{"formula": "YSc4Ag5", "sg": "P4/mmm", "xc": "r²SCAN", "states at the Fermi level [per eV per atom]": 0.66}
{"formula": "Sc2AgAu2", "sg": "P4/mbm", "xc": "r²SCAN", "states at the Fermi level [per eV per atom]": 0.57}
{"formula": "Sc8Ru2Pd", "sg": "Imm2", "xc": "r²SCAN", "states at the Fermi level [per eV per atom]": 1.09}
{"formula": "TaMn2Pt", "sg": "P4/mmm", "xc": "r²SCAN", "states at the Fermi level [per eV per atom]": 0.48}
{"formula": "Ti3Se4", "sg": "C2/m", "xc": "r²SCAN", "states at the Fermi level [per eV per atom]": 0.40}
{"formula": "EuYbSn", "sg": "P6_3/mmc", "xc": "r²SCAN", "states at the Fermi level [per eV per atom]": 0.98}
{"formula": "IrPdZnIn", "sg": "Pmmm", "xc": "r²SCAN", "states at the Fermi level [per eV per atom]": 0.26}
{"formula": "NdCo2Ge2", "sg": "I4/mmm", "xc": "r²SCAN", "states at the Fermi level [per eV per atom]": 0.54}
{"formula": "La3YIr8", "sg": "R3m", "xc": "r²SCAN", "states at the Fermi level [per eV per atom]": 0.35}
{"formula": "Nb3Rh2In3", "sg": "P-62m", "xc": "r²SCAN", "states at the Fermi level [per eV per atom]": 0.42}
{"formula": "Ba2GaSn3", "sg": "Pmm2", "xc": "r²SCAN", "states at the Fermi level [per eV per atom]": 0.56}
{"formula": "Ca2Ni3PtAs4", "sg": "P-4m2", "xc": "r²SCAN", "states at the Fermi level [per eV per atom]": 0.50}
{"formula": "Cr4Al13Ge4", "sg": "F-43m", "xc": "r²SCAN", "states at the Fermi level [per eV per atom]": 0.19}
{"formula": "Ba2SnBi3", "sg": "Pnma", "xc": "r2SCAN+rVV10", "states at the Fermi level [per eV per atom]": 0.32}
{"formula": "TiTaAl", "sg": "Pnma", "xc": "r²SCAN", "states at the Fermi level [per eV per atom]": 0.68}
{"formula": "La8CoNi2Ir", "sg": "P2/m", "xc": "r²SCAN", "states at the Fermi level [per eV per atom]": 0.72}
{"formula": "Ba7PS5", "sg": "Cmcm", "xc": "r2SCAN+rVV10", "states at the Fermi level [per eV per atom]": 0.25}
{"formula": "Ag2Zn7", "sg": "Cmcm", "xc": "r²SCAN", "states at the Fermi level [per eV per atom]": 0.19}
{"formula": "LaY3Sc", "sg": "C2/c", "xc": "r²SCAN", "states at the Fermi level [per eV per atom]": 0.88}
{"formula": "CuAuSn6", "sg": "C2/m", "xc": "r²SCAN", "states at the Fermi level [per eV per atom]": 0.47}
{"formula": "La4RuSb", "sg": "P2_1/m", "xc": "r²SCAN", "states at the Fermi level [per eV per atom]": 0.78}
{"formula": "Li2RhIn", "sg": "F-43m", "xc": "r²SCAN", "states at the Fermi level [per eV per atom]": 0.33}
{"formula": "IrPd2Pt9", "sg": "P4/mmm", "xc": "r²SCAN", "states at the Fermi level [per eV per atom]": 1.75}
{"formula": "Ca2Au4Al3Sn", "sg": "P-4m2", "xc": "r²SCAN", "states at the Fermi level [per eV per atom]": 0.38}